First-principles data

compound  space group  case  theory  remark  result
ordered AlP0.2Sb0.8  Imm2  point defect Sb_{Al}[0] (next to 2 P and 2 Sb), 70-atom supercell  r²SCAN  -  mean outward shift of the defect site's first shell of neighbours 0.237 Å; largest shift of a host atom 0.441 Å
potassium thallium sulfide (KTlS)  P21/m  (100) surface, film thickness 5.6 Å  HSE06  -  calculated band gap 2.24 eV
Au-Al compound Au2Al  Pnma  (001) surface, film thickness 4.4 Å  PBEsol  -  surface energy 1.28 J/m2
MgNi2P2  I4/mmm  Al substituting for Ni, 1 in 10  r²SCAN  -  substitution energy 1.36 eV
L21 AlMn2Ti  -  (110) surface, film thickness 10.4 Å  vdW-DF-cx  doubtful  density of states within about 0.2 eV of the Fermi level 0.996 states/eV per atom; spin polarisation near the Fermi level -47.75 %; largest spin moment on one atom 2.808 μB
Sc-Ru-Ni compound Sc2RuNi  Fm-3m  -  PBEsol  -  formation energy -0.55 eV/atom
tetragonal YOCl  P4/nmm  point defect Li_{i}[0], 24 atoms per supercell, pure elements as reference  PET-OMat-S (machine-learned potential)  -  formation energy 1.18 eV
lanthanum yttrium oxide (LaYO3)  P6/mmm  -  HSE06  -  volume 20.4 Å³/atom
Ruddlesden-Popper Ba2ZrO4  I4/mmm  Ta substituting for Ba, 1 in 10  PET-OMat-S (machine-learned potential)  -  substitution energy 5.56 eV
ordered Rb2S0.5Se0.5  P4/mmm  -  PET-OMat-S+D3(BJ) (machine-learned potential)  -  bulk modulus 16 GPa
lanthanum tungsten oxide (LaWO4)  C2/c  -  r²SCAN  -  density of states within about 0.4 eV of the Fermi level 0.411 states/eV per atom
Cs2CuAuI6  I4/mmm  (100) surface, 12.1 Å film  r²SCAN  -  ionization potential 5.73 eV
Mg3La2Zn3  R3m  -  PBEsol  -  elastic constant C33 104.1 GPa; elastic constant C44 29.24 GPa; Poisson's ratio (Hill average) 0.254; longitudinal speed of sound in a polycrystal 4.288 km/s; transverse speed of sound in a polycrystal 2.462 km/s; elastic Debye temperature 289.6 K
hafnium nitride (Hf3N4)  C2/m  point defect Zr_{Hf} (site 2 of 2), substitution level 1/12  HSE06  doubtful: it includes the strain energy of another functional's geometry  substitution energy 0.27 eV
α-Pt2Si  -  -  HSE12s  -  density of states within about 0.4 eV of the Fermi level 0.209 states/eV per atom
cesium palladium selenide (Cs2PdSe2)  Pbam  -  HSE06  -  formation energy -1.03 eV/atom
AlZnPS  R3m  -  PET-MAD-S 1.6+D3(BJ) (machine-learned potential)  -  shear modulus (Hill average) 41.93 GPa; Young's modulus (Hill average) 106.9 GPa; elastic constant C11 143.1 GPa; elastic constant C12 50.36 GPa; elastic constant C13 41.93 GPa; elastic constant C33 155.3 GPa
Zr-Ag-Al compound Zr2AgAl  P4/mmm  point defect Zn_{Al}, substitution level 1/8  r²SCAN  -  density of states within about 0.4 eV of the Fermi level 0.738 states/eV per atom
cesium sodium titanium oxide (CsNaTiO3)  Cmcm  point defect Se_{O} (6-fold site), substitution level 1/24  PBEsol  -  substitution energy 3.41 eV
Sn6GeSi5  Pm  neutral Si-on-Sn antisite (site 5 of 6), 24-atom cell  HSE12  -  density of states within about 0.4 eV of the Fermi level 0.014 states/eV per atom
PdRhLaSbAs  P4/nmm  -  PBEsol  -  density of states within about 0.2 eV of the Fermi level 0.440 states/eV per atom; shear modulus (Hill average) 41.29 GPa; Young's modulus (Hill average) 111.8 GPa; elastic constant C11 190.9 GPa; elastic constant C12 87.17 GPa; elastic constant C13 100.3 GPa
Pt2HfS2Se4  P3m1  -  rVV10  doubtful: the average over energy may be far from the value at the Fermi level itself, and can even change the other way  density of states within about 0.4 eV of the Fermi level 0.142 states/eV per atom
Sn2Pb3SeTe4  Imm2  (100) surface, film thickness 4.5 Å  HSE06  -  ionization potential 4.80 eV
potassium scandium tantalum oxide (K3ScTa2O9)  P-3m1  point defect W_{Ta}, substitution level 1/6  AM05  doubtful: it includes the strain energy of another functional's geometry  substitution energy 0.24 eV